Calculated properties

YCrMoO₆ (space group #163) / r²SCAN+U / 4d orbital population per Y atom (occupied states): 1.0 / Y 4d-band center vs. VBM (occupied states): -3.96 eV / 3d orbital population per Cr atom (occupied states): 4.1 / Cr 3d-band center vs. VBM (occupied states): -2.15 eV / 4d orbital population per Mo atom (occupied states): 3.2 / Mo 4d-band center vs. VBM (occupied states): -5.36 eV
La₂RhS (space group #63) / r²SCAN+rVV10 / E_form: -1.56 eV per atom
C₆H₈N₁₀S₂Zn (space group #2) / r²SCAN+rVV10 shifted to the HSE06 gap / refractive index n (λ → ∞): 1.84 / high-frequency dielectric constant: 3.39 / optical constant n at 589 nm: 1.89 / static electronic birefringence: 0.265 / Δn at 589 nm: 0.294 / Abbe number: 24
Rh₅Ir (space group #65) / r2SCAN / absorption cross section per unit volume of a small sphere in water from 400 to 700 nm: 6.3 μm²/μm³ / absorption cross section per unit volume of a small sphere in water from 700 to 1350 nm: 1.5 μm²/μm³
Y2GeO4(CO3) (space group P-1) / HSE06 / calculated energy band gap: 6.24 eV
CaCdBr₄ (space group #12) / r²SCAN+rVV10 / energy above the convex hull: 12 meV/atom / crystal binding energy relative to isolated atoms: 3.24 eV per atom / ρ: 4.30 g/cc
Mn₄ZnAlC₂ (space group #187) / r2SCAN / V_zz(Zn): -5.99 ×10²¹ V/m² / asymmetry parameter of the electric field gradient at Zn: 0.00 / magnitude of the Zn quadrupole coupling constant: 17.7 MHz / Zn NQR frequency ν_NQR (highest line): 5.30 MHz / V_zz(Al): -2.65 ×10²¹ V/m² / asymmetry parameter of the electric field gradient at Al: 0.00
Ta₃Ru₄Sn (space group #47) / r2SCAN / average Bader charge of Ta: 1.25 e / average Bader charge of Ru: -1.04 e / average Bader charge of Sn: 0.41 e
Rb8Au5Cl (space group I-4) / r2SCAN / resistivity × MFP, worst axis: 106 ×10⁻¹⁶ Ω m²
C₃₆H₃₄N₂ (space group #2) / r²SCAN+rVV10 / Bader volume averaged over C sites: 10.4 Å³ / Bader volume averaged over H sites: 6.8 Å³ / Bader volume averaged over N sites: 11.1 Å³
Pd₂SnO₆ (space group #12) / r²SCAN+rVV10 / energy above the convex hull: 102 meV/atom / crystal binding energy relative to isolated atoms: 4.16 eV per atom / ρ: 6.71 g/cc / heat of formation with spin-orbit effects included: -0.887 eV per atom
Ba₃Al₂MoO₈ (space group #164) / r²SCAN+U / ⟨μ_spin(Mo)⟩ including induced moments: 2 μB